Simulation summary

Formula; System; Functional; Remark; Result
gas-phase dissociation SiF3(OPh)⁺ → SiF3⁺ + OPh; -; ωB97M-V//ωB97X-D3(BJ); not checked against measurements; dissociation energy at 0 K 4.89 eV
gaseous GaMeF⁻; singlet, anion of: fluoro(methyl)gallium; ωB97X-D3(BJ); -; "Hirshfeld charge on the Ga atom -0.15 e; Hirshfeld charge on the methyl ligand -0.40 e; Hirshfeld charge on the F atom -0.45 e"